SiO₂(101) (α-cristobalite, single SiOH: 4.9 nm⁻²), Si atom (in C2H9N2Si; bonded to N and 2 C, and to O of the surface) of the adsorbed product of the step O-SiMe2(NMe2)* + N2H4 → O-SiMe2(NHNH2)* + HNMe2 (earlier: SiMe2(NMe2)2 binds at O-H and loses NMe2 as HNMe2), 0.61 nm⁻² coverage
functional: r2SCAN+rVV10
remark: the product may have lower forms
bond distance R(Si–N): 1.73 Å
shortest Si-C bond distance: 1.85 Å
d_max(Si–C): 1.86 Å
d(Si–O_surf): 1.64 Å
height z (z = 0 at the top heavy atom of the adsorbate-free surface): 1.6 Å

clean Ir(111), Si atom (bonded to N and 3 C) of intact adsorbed SiMe3(NMe2), 0.98 nm⁻² coverage
functional: r2SCAN+rVV10
bond distance R(Si–N): 1.85 Å
shortest Si-C bond distance: 1.86 Å
d_max(Si–C): 1.88 Å
height z (z = 0 at the top heavy atom of the adsorbate-free surface): 3.5 Å

clean Cu(111), Si atom (bonded to N and 3 C) of intact adsorbed SiMe3(NMe2), 1.14 nm⁻² coverage
functional: r2SCAN+rVV10
bond distance R(Si–N): 1.80 Å
shortest Si-C bond distance: 1.86 Å
d_max(Si–C): 1.88 Å
height z (z = 0 at the top heavy atom of the adsorbate-free surface): 3.5 Å

beta-silicon nitride (P6₃/m), silicon on the nitrogen site adjacent to silicon-site hafnium, defect charge +4, Cs point symmetry
functional: PBEsol at r2SCAN's lattice
remark: further local modes may be missing
shortest Si–N bond length at the defect: 1.669 Å

amorphous HfO2 with 6.7 OH per nm², Si atom (bonded to N and 3 C) of intact adsorbed SiMe3(NMe2), coverage 0.84 per nm²
functional: r2SCAN+rVV10
remark: one small patch, and a learned potential made the glass
bond distance R(Si–N): 1.81 Å
shortest Si-C bond distance: 1.86 Å
d_max(Si–C): 1.88 Å
height z (z = 0 at the top heavy atom of the adsorbate-free surface): 0.4 Å

clean Ru(0001), Si atom (bonded to N and 3 C) of intact adsorbed SiMe3(NMe2), 0.99 nm⁻² coverage
functional: r2SCAN+rVV10
bond distance R(Si–N): 1.82 Å
shortest Si-C bond distance: 1.86 Å
d_max(Si–C): 1.88 Å
height z (z = 0 at the top heavy atom of the adsorbate-free surface): 3.4 Å

bare Si(100), with buckled dimers (p(2×2)), Si atom (bonded to N and 3 C; one of 2 alike) of intact adsorbed SiMe3(NHSiMe3), coverage 0.85 per nm²
functional: r2SCAN+rVV10
remark: at best metastable, as a reacted form is lower
bond distance R(Si–N): 1.84 Å
shortest Si-C bond distance: 1.85 Å
d_max(Si–C): 1.86 Å
height z (z = 0 at the top heavy atom of the adsorbate-free surface): 2.4 Å

clean Rh(111), Si atom (in C4H13NSi2; bonded to N and 3 C) of reacted SiMe3(NHSiMe3) (split into C4H13NSi2 (on Rh) and 2 × CH3 (on Rh)), 1.01 nm⁻² coverage
functional: r2SCAN+rVV10
remark: other products may be lower
bond distance R(Si–N): 1.78 Å
shortest Si-C bond distance: 1.86 Å
d_max(Si–C): 1.87 Å
height z (z = 0 at the top heavy atom of the adsorbate-free surface): 3.5 Å